First-principles data

With r2SCAN+rVV10, we obtain for Ga1 In1 S1 Se1 (P-3m1, No. 164) an rms vibrational amplitude of indium in the c direction at 298 K of 0.132 angstrom, a root-mean-square displacement of indium perpendicular to the c axis at 298 K of 0.114 angstrom, an rms vibrational amplitude of gallium in the c direction at 298 K of 0.127 angstrom, a root-mean-square displacement of gallium perpendicular to the c axis at 298 K of 0.113 angstrom, an rms vibrational amplitude of selenium in the c direction at 298 K of 0.129 angstrom and a root-mean-square displacement of selenium perpendicular to the c axis at 298 K of 0.105 angstrom.

With r2SCAN+rVV10, we obtain for Ba1 Lu2 Te4 (Pnma, No. 62) an RMS atomic displacement (Te, a axis, 298 K) of 0.100 angstrom, an rms displacement of Te along the b axis at 298 K of 0.096 angstrom and an rms vibrational amplitude of tellurium in the c direction at 298 K of 0.101 angstrom.

With r²SCAN, we obtain for Cd1 O6 Rb2 Se2 (R-3m, No. 166) an rms vibrational amplitude of oxygen in the c direction at 298 K of 0.132 angstrom and a root-mean-square displacement of oxygen perpendicular to the c axis at 298 K of 0.126 angstrom.

Calculations on lithium hexahydroxoplatinate(IV) (Li2Pt(OH)6) (P-3, No. 147) with r2SCAN+rVV10 yield an rms vibrational amplitude of lithium in the c direction at 298 K of 0.131 angstrom, a root-mean-square displacement of lithium perpendicular to the c axis at 298 K of 0.118 angstrom, an rms vibrational amplitude of platinum in the c direction at 298 K of 0.079 angstrom, a root-mean-square displacement of platinum perpendicular to the c axis at 298 K of 0.072 angstrom, an rms vibrational amplitude of oxygen in the c direction at 298 K of 0.101 angstrom and a root-mean-square displacement of oxygen perpendicular to the c axis at 298 K of 0.100 angstrom.

Calculations on Ag1 S1 Se2 Sr1 Y1 (Cmcm, No. 63) with r²SCAN yield an RMS atomic displacement (Ag, a axis, 298 K) of 0.123 angstrom, an rms displacement of Ag along the b axis at 298 K of 0.121 angstrom, an rms vibrational amplitude of silver in the c direction at 298 K of 0.110 angstrom, an RMS atomic displacement (Sr, a axis, 298 K) of 0.099 angstrom, an rms displacement of Sr along the b axis at 298 K of 0.106 angstrom and an rms vibrational amplitude of strontium in the c direction at 298 K of 0.147 angstrom.

With r2SCAN+rVV10, we obtain for Ba2 Ga1 S5 Sb1 (Pnma, No. 62) an RMS atomic displacement (Ba, a axis, 298 K) of 0.112 angstrom, an rms displacement of Ba along the b axis at 298 K of 0.103 angstrom, an rms vibrational amplitude of barium in the c direction at 298 K of 0.114 angstrom, an RMS atomic displacement (Ga, a axis, 298 K) of 0.101 angstrom, an rms displacement of Ga along the b axis at 298 K of 0.104 angstrom and an rms vibrational amplitude of gallium in the c direction at 298 K of 0.099 angstrom.

With r²SCAN, we obtain for Ca3 Cu2 O5 (Immm, No. 71) an RMS atomic displacement (Ca, a axis, 298 K) of 0.076 angstrom, an rms displacement of Ca along the b axis at 298 K of 0.080 angstrom, an rms vibrational amplitude of calcium in the c direction at 298 K of 0.071 angstrom, an RMS atomic displacement (Cu, a axis, 298 K) of 0.085 angstrom, an rms displacement of Cu along the b axis at 298 K of 0.056 angstrom and an rms vibrational amplitude of copper in the c direction at 298 K of 0.060 angstrom.

With r²SCAN, we obtain for Li2BaSiS4 (I-42m) an rms vibrational amplitude of lithium in the c direction at 298 K of 0.168 angstrom, a root-mean-square displacement of lithium perpendicular to the c axis at 298 K of 0.136 angstrom, an rms vibrational amplitude of barium in the c direction at 298 K of 0.100 angstrom, a root-mean-square displacement of barium perpendicular to the c axis at 298 K of 0.102 angstrom, an rms vibrational amplitude of silicon in the c direction at 298 K of 0.096 angstrom and a root-mean-square displacement of silicon perpendicular to the c axis at 298 K of 0.087 angstrom.

Calculations on buetschliite-type K2Mn(SeO3)2 with r2SCAN+U yield an rms vibrational amplitude of oxygen in the c direction at 298 K of 0.126 angstrom and a root-mean-square displacement of oxygen perpendicular to the c axis at 298 K of 0.129 angstrom.

Calculations on Hf1 Pd4 Sb4 Zr2 (I-42m, No. 121) with r²SCAN yield an rms vibrational amplitude of antimony in the c direction at 298 K of 0.076 angstrom and a root-mean-square displacement of antimony perpendicular to the c axis at 298 K of 0.076 angstrom.

With r2SCAN+U, we obtain for Ca1 Co2 F8 Zn1 (Cmmm, No. 65) an RMS atomic displacement (Co, a axis, 298 K) of 0.084 angstrom, an rms displacement of Co along the b axis at 298 K of 0.100 angstrom, an rms vibrational amplitude of cobalt in the c direction at 298 K of 0.076 angstrom, an RMS atomic displacement (F, a axis, 298 K) of 0.138 angstrom, an rms displacement of F along the b axis at 298 K of 0.133 angstrom and an rms vibrational amplitude of fluorine in the c direction at 298 K of 0.099 angstrom.

With r²SCAN, we obtain for Na2 O12 Sr1 V4 (P4/nbm, No. 125) an rms vibrational amplitude of sodium in the c direction at 298 K of 0.140 angstrom, a root-mean-square displacement of sodium perpendicular to the c axis at 298 K of 0.144 angstrom, an rms vibrational amplitude of strontium in the c direction at 298 K of 0.100 angstrom, a root-mean-square displacement of strontium perpendicular to the c axis at 298 K of 0.088 angstrom, an rms vibrational amplitude of vanadium in the c direction at 298 K of 0.093 angstrom and a root-mean-square displacement of vanadium perpendicular to the c axis at 298 K of 0.087 angstrom.

With r2SCAN+rVV10, we obtain for Cl4 Er1 Na1 (P2/c, No. 13) an RMS atomic displacement (Na, a axis, 298 K) of 0.172 angstrom, an rms displacement of Na along the b axis at 298 K of 0.166 angstrom, an rms vibrational amplitude of sodium in the c direction at 298 K of 0.161 angstrom, an RMS atomic displacement (Er, a axis, 298 K) of 0.137 angstrom, an rms displacement of Er along the b axis at 298 K of 0.131 angstrom and an rms vibrational amplitude of erbium in the c direction at 298 K of 0.122 angstrom.

Calculations on potassium hexafluorotitanate (K2TiF6) (P-3m1, No. 164) with r²SCAN yield an rms vibrational amplitude of potassium in the c direction at 298 K of 0.151 angstrom, a root-mean-square displacement of potassium perpendicular to the c axis at 298 K of 0.133 angstrom, an rms vibrational amplitude of titanium in the c direction at 298 K of 0.115 angstrom, a root-mean-square displacement of titanium perpendicular to the c axis at 298 K of 0.099 angstrom, an rms vibrational amplitude of fluorine in the c direction at 298 K of 0.154 angstrom and a root-mean-square displacement of fluorine perpendicular to the c axis at 298 K of 0.145 angstrom.

Calculations on In2 Mg1 O6 V1 (P1, No. 1) with r2SCAN+U yield an RMS atomic displacement (Mg, a axis, 298 K) of 0.070 angstrom, an rms displacement of Mg along the b axis at 298 K of 0.072 angstrom, an rms vibrational amplitude of magnesium in the c direction at 298 K of 0.075 angstrom, an RMS atomic displacement (In, a axis, 298 K) of 0.063 angstrom, an rms displacement of In along the b axis at 298 K of 0.065 angstrom and an rms vibrational amplitude of indium in the c direction at 298 K of 0.069 angstrom.

With r²SCAN, we obtain for Sr2Cu(AsO4)2 (C2/m) an RMS atomic displacement (As, a axis, 298 K) of 0.079 angstrom, an rms displacement of As along the b axis at 298 K of 0.087 angstrom, an rms vibrational amplitude of arsenic in the c direction at 298 K of 0.091 angstrom, an RMS atomic displacement (O, a axis, 298 K) of 0.101 angstrom, an rms displacement of O along the b axis at 298 K of 0.126 angstrom and an rms vibrational amplitude of oxygen in the c direction at 298 K of 0.125 angstrom.

Calculations on Sb1 Se1 Te1 Tl1 (R3m, No. 160) with r2SCAN+rVV10 yield an rms vibrational amplitude of thallium in the c direction at 298 K of 0.152 angstrom, a root-mean-square displacement of thallium perpendicular to the c axis at 298 K of 0.153 angstrom, an rms vibrational amplitude of antimony in the c direction at 298 K of 0.149 angstrom, a root-mean-square displacement of antimony perpendicular to the c axis at 298 K of 0.138 angstrom, an rms vibrational amplitude of tellurium in the c direction at 298 K of 0.118 angstrom and a root-mean-square displacement of tellurium perpendicular to the c axis at 298 K of 0.102 angstrom.

Calculations on Sr2LaPtO6 (P21/c) with r²SCAN yield an RMS atomic displacement (Sr, a axis, 298 K) of 0.098 angstrom, an rms displacement of Sr along the b axis at 298 K of 0.094 angstrom, an rms vibrational amplitude of strontium in the c direction at 298 K of 0.099 angstrom, an RMS atomic displacement (La, a axis, 298 K) of 0.077 angstrom, an rms displacement of La along the b axis at 298 K of 0.074 angstrom and an rms vibrational amplitude of lanthanum in the c direction at 298 K of 0.080 angstrom.

Calculations on HgCdS2 (P-4m2) with r2SCAN+rVV10 yield an rms vibrational amplitude of mercury in the c direction at 298 K of 0.197 angstrom, a root-mean-square displacement of mercury perpendicular to the c axis at 298 K of 0.182 angstrom, an rms vibrational amplitude of cadmium in the c direction at 298 K of 0.146 angstrom, a root-mean-square displacement of cadmium perpendicular to the c axis at 298 K of 0.147 angstrom, an rms vibrational amplitude of sulfur in the c direction at 298 K of 0.131 angstrom and a root-mean-square displacement of sulfur perpendicular to the c axis at 298 K of 0.135 angstrom.

Calculations on AgCuFe2O4 (P-6m2) with r2SCAN+U yield an rms vibrational amplitude of oxygen in the c direction at 298 K of 0.070 angstrom and a root-mean-square displacement of oxygen perpendicular to the c axis at 298 K of 0.079 angstrom.

Calculations on Ta2Co2GaSb (I-42d) with r²SCAN yield an rms vibrational amplitude of antimony in the c direction at 298 K of 0.058 angstrom and a root-mean-square displacement of antimony perpendicular to the c axis at 298 K of 0.055 angstrom.

Calculations on I5 K1 Tl4 (Immm, No. 71) with r2SCAN+rVV10 yield an RMS atomic displacement (I, a axis, 298 K) of 0.178 angstrom, an rms displacement of I along the b axis at 298 K of 0.196 angstrom and an rms vibrational amplitude of iodine in the c direction at 298 K of 0.183 angstrom.

Calculations on Ag2 Al1 Mn1 Se4 (I-4, No. 82) with r2SCAN+rVV10 yield an rms vibrational amplitude of silver in the c direction at 298 K of 0.202 angstrom, a root-mean-square displacement of silver perpendicular to the c axis at 298 K of 0.175 angstrom, an rms vibrational amplitude of manganese in the c direction at 298 K of 0.139 angstrom, a root-mean-square displacement of manganese perpendicular to the c axis at 298 K of 0.141 angstrom, an rms vibrational amplitude of aluminum in the c direction at 298 K of 0.138 angstrom and a root-mean-square displacement of aluminum perpendicular to the c axis at 298 K of 0.134 angstrom.

With r²SCAN, we obtain for manganese ferrocyanide (Mn2Fe(CN)6) (P-31m, No. 162) an rms vibrational amplitude of manganese in the c direction at 298 K of 0.099 angstrom, a root-mean-square displacement of manganese perpendicular to the c axis at 298 K of 0.094 angstrom, an rms vibrational amplitude of iron in the c direction at 298 K of 0.069 angstrom, a root-mean-square displacement of iron perpendicular to the c axis at 298 K of 0.082 angstrom, an rms vibrational amplitude of carbon in the c direction at 298 K of 0.090 angstrom and a root-mean-square displacement of carbon perpendicular to the c axis at 298 K of 0.098 angstrom.

With r²SCAN, we obtain for Ba1 Ge1 O9 Si3 (P-6c2, No. 188) an rms vibrational amplitude of oxygen in the c direction at 298 K of 0.096 angstrom and a root-mean-square displacement of oxygen perpendicular to the c axis at 298 K of 0.084 angstrom.

With r2SCAN+rVV10, we obtain for C13H14Cl2CoN2 (Imm2, No. 44) an RMS atomic displacement (N, a axis, 298 K) of 0.201 angstrom, an rms displacement of N along the b axis at 298 K of 0.132 angstrom, an rms vibrational amplitude of nitrogen in the c direction at 298 K of 0.136 angstrom, an RMS atomic displacement (H, a axis, 298 K) of 0.214 angstrom, an rms displacement of H along the b axis at 298 K of 0.211 angstrom and an rms vibrational amplitude of hydrogen in the c direction at 298 K of 0.245 angstrom.

Calculations on CrH2C4PO4 (Cmce, No. 64) with r2SCAN+rVV10 yield an RMS atomic displacement (C, a axis, 298 K) of 0.143 angstrom, an rms displacement of C along the b axis at 298 K of 0.164 angstrom, an rms vibrational amplitude of carbon in the c direction at 298 K of 0.151 angstrom, an RMS atomic displacement (P, a axis, 298 K) of 0.144 angstrom, an rms displacement of P along the b axis at 298 K of 0.135 angstrom and an rms vibrational amplitude of phosphorus in the c direction at 298 K of 0.159 angstrom.

With r²SCAN, we obtain for Au1 Ca1 Mg1 (Pnma, No. 62) an RMS atomic displacement (Au, a axis, 298 K) of 0.107 angstrom, an rms displacement of Au along the b axis at 298 K of 0.104 angstrom and an rms vibrational amplitude of gold in the c direction at 298 K of 0.110 angstrom.

With r2SCAN+U, we obtain for olivine LiNiAsO4 an RMS atomic displacement (Li, a axis, 298 K) of 0.163 angstrom, an rms displacement of Li along the b axis at 298 K of 0.127 angstrom, an rms vibrational amplitude of lithium in the c direction at 298 K of 0.109 angstrom, an RMS atomic displacement (Ni, a axis, 298 K) of 0.068 angstrom, an rms displacement of Ni along the b axis at 298 K of 0.071 angstrom and an rms vibrational amplitude of nickel in the c direction at 298 K of 0.071 angstrom.

With r2SCAN+rVV10, we obtain for Cu(IO3)2·2H2O (P21/c) an RMS atomic displacement (I, a axis, 298 K) of 0.092 angstrom, an rms displacement of I along the b axis at 298 K of 0.097 angstrom, an rms vibrational amplitude of iodine in the c direction at 298 K of 0.094 angstrom, an RMS atomic displacement (O, a axis, 298 K) of 0.118 angstrom, an rms displacement of O along the b axis at 298 K of 0.131 angstrom and an rms vibrational amplitude of oxygen in the c direction at 298 K of 0.120 angstrom.

Calculations on Al3 Ba3 Ga2 (P63/mmc, No. 194) with r²SCAN yield an rms vibrational amplitude of barium in the c direction at 298 K of 0.199 angstrom, a root-mean-square displacement of barium perpendicular to the c axis at 298 K of 0.125 angstrom, an rms vibrational amplitude of gallium in the c direction at 298 K of 0.106 angstrom, a root-mean-square displacement of gallium perpendicular to the c axis at 298 K of 0.111 angstrom, an rms vibrational amplitude of aluminum in the c direction at 298 K of 0.107 angstrom and a root-mean-square displacement of aluminum perpendicular to the c axis at 298 K of 0.106 angstrom.

With r2SCAN+U, we obtain for As1 Cu1 Fe1 O6 (C2/c, No. 15) an RMS atomic displacement (Cu, a axis, 298 K) of 0.092 angstrom, an rms displacement of Cu along the b axis at 298 K of 0.065 angstrom, an rms vibrational amplitude of copper in the c direction at 298 K of 0.081 angstrom, an RMS atomic displacement (Fe, a axis, 298 K) of 0.059 angstrom, an rms displacement of Fe along the b axis at 298 K of 0.055 angstrom and an rms vibrational amplitude of iron in the c direction at 298 K of 0.067 angstrom.